First-principles data

- PdSi<sub>2</sub>Y<sub>2</sub> [C2/m]: r2SCAN meta-GGA mean Bader atomic volume of yttrium 16.1 Å3, mean Bader atomic volume of palladium 21.8 Å3, mean Bader atomic volume of silicon 23.0 Å3
- K4ZrO4 [P-1]: r2SCAN meta-GGA mean Bader atomic volume of potassium 20.9 Å3, mean Bader atomic volume of zirconium 13.5 Å3, mean Bader atomic volume of oxygen 20.9 Å3
- arsenic monosulfide [P2<sub>1</sub>2<sub>1</sub>2<sub>1</sub>]: r²SCAN+rVV10 mean Bader atomic volume of arsenic 24.7 Å3, mean Bader atomic volume of sulfur 30.1 Å3
- AuPd<sub>4</sub>Sb<sub>3</sub>Sr<sub>2</sub> [P-4m2]: r2SCAN meta-GGA mean Bader atomic volume of strontium 19.3 Å3, mean Bader atomic volume of palladium 22.0 Å3, mean Bader atomic volume of gold 24.1 Å3, mean Bader atomic volume of antimony 25.8 Å3
- Cu2Zn7Ga2 [C2/m]: r2SCAN meta-GGA mean Bader atomic volume of copper 13.2 Å3, mean Bader atomic volume of zinc 14.1 Å3, mean Bader atomic volume of gallium 16.1 Å3
- IrPd<sub>3</sub>Pt<sub>12</sub> [P4/mmm]: r2SCAN meta-GGA mean Bader atomic volume of iridium 14.8 Å3, mean Bader atomic volume of palladium 13.5 Å3, mean Bader atomic volume of platinum 15.6 Å3
- ErGa<sub>6</sub> [P4/nbm]: r2SCAN meta-GGA mean Bader atomic volume of erbium 17.2 Å3, mean Bader atomic volume of gallium 18.8 Å3
- CdCoIO<sub>6</sub> [P312]: r2SCAN meta-GGA mean Bader atomic volume of cadmium 14.3 Å3, mean Bader atomic volume of cobalt 7.1 Å3, mean Bader atomic volume of iodine 8.7 Å3, mean Bader atomic volume of oxygen 12.5 Å3
- MgSb<sub>4</sub>Se<sub>7</sub> [C2/m]: r²SCAN+rVV10 mean Bader atomic volume of magnesium 6.2 Å3, mean Bader atomic volume of antimony 23.3 Å3, mean Bader atomic volume of selenium 31.9 Å3
- Br<sub>4</sub>SnSr [P2/m]: r²SCAN+rVV10 mean Bader atomic volume of strontium 19.5 Å3, mean Bader atomic volume of tin 24.0 Å3, mean Bader atomic volume of bromine 41.3 Å3
- In<sub>3</sub>Pd<sub>4</sub>Y<sub>2</sub> [Cmce]: r2SCAN meta-GGA mean Bader atomic volume of yttrium 16.5 Å3, mean Bader atomic volume of palladium 22.4 Å3, mean Bader atomic volume of indium 20.1 Å3
- Rb3PO4 [Pnma]: r2SCAN meta-GGA mean Bader atomic volume of rubidium 25.5 Å3, mean Bader atomic volume of phosphorus 2.9 Å3, mean Bader atomic volume of oxygen 17.6 Å3
- La3RhNTe [P21/m]: r²SCAN+rVV10 mean Bader atomic volume of lanthanum 26.3 Å3, mean Bader atomic volume of rhodium 34.7 Å3, mean Bader atomic volume of nitrogen 16.4 Å3, mean Bader atomic volume of tellurium 49.6 Å3
- AuSi<sub>2</sub>Y [P2<sub>1</sub>/m]: r2SCAN meta-GGA mean Bader atomic volume of yttrium 15.7 Å3, mean Bader atomic volume of gold 24.5 Å3, mean Bader atomic volume of silicon 17.7 Å3
- Ge<sub>4</sub>Ir<sub>2</sub>Th<sub>3</sub> [C2/m]: r2SCAN meta-GGA mean Bader atomic volume of thorium 22.2 Å3, mean Bader atomic volume of iridium 24.8 Å3, mean Bader atomic volume of germanium 20.1 Å3
- Ga<sub>2</sub>SnSr [Pnma]: r2SCAN meta-GGA mean Bader atomic volume of strontium 20.7 Å3, mean Bader atomic volume of gallium 25.0 Å3, mean Bader atomic volume of tin 30.7 Å3
- Cs<sub>2</sub>Np<sub>2</sub>Se<sub>6</sub>Zr [C2/m]: r²SCAN+rVV10 mean Bader atomic volume of cesium 38.4 Å3, mean Bader atomic volume of neptunium 22.1 Å3, mean Bader atomic volume of zirconium 13.9 Å3, mean Bader atomic volume of selenium 37.2 Å3
- Cl<sub>4</sub>OPaRb [C2/m]: r²SCAN+rVV10 mean Bader atomic volume of rubidium 27.1 Å3, mean Bader atomic volume of protactinium 17.2 Å3, mean Bader atomic volume of oxygen 16.6 Å3, mean Bader atomic volume of chlorine 31.8 Å3
- CrRh<sub>5</sub>Zn<sub>4</sub> [P4/mmm]: r2SCAN meta-GGA mean Bader atomic volume of chromium 9.7 Å3, mean Bader atomic volume of rhodium 16.4 Å3, mean Bader atomic volume of zinc 10.5 Å3
- C15H16ClNO2S [P-1]: r²SCAN+rVV10 mean Bader atomic volume of carbon 10.1 Å3, mean Bader atomic volume of hydrogen 6.0 Å3, mean Bader atomic volume of oxygen 16.9 Å3, mean Bader atomic volume of nitrogen 13.2 Å3, mean Bader atomic volume of sulfur 5.7 Å3, mean Bader atomic volume of chlorine 31.2 Å3
- LiNb<sub>4</sub>O<sub>6</sub> [Pmmm]: r2SCAN meta-GGA mean Bader atomic volume of lithium 3.5 Å3, mean Bader atomic volume of niobium 12.3 Å3, mean Bader atomic volume of oxygen 14.2 Å3
- La2NiRh4P3 [P-4m2]: r2SCAN meta-GGA mean Bader atomic volume of lanthanum 19.4 Å3, mean Bader atomic volume of nickel 12.2 Å3, mean Bader atomic volume of rhodium 17.3 Å3, mean Bader atomic volume of phosphorus 16.1 Å3
- CoRu<sub>4</sub>Sc<sub>5</sub> [P4/mmm]: r2SCAN meta-GGA mean Bader atomic volume of scandium 10.2 Å3, mean Bader atomic volume of cobalt 19.8 Å3, mean Bader atomic volume of ruthenium 22.7 Å3
- Ag<sub>4</sub>Ba<sub>3</sub>In<sub>7</sub> [C2/m]: r2SCAN meta-GGA mean Bader atomic volume of barium 27.6 Å3, mean Bader atomic volume of silver 26.2 Å3, mean Bader atomic volume of indium 27.7 Å3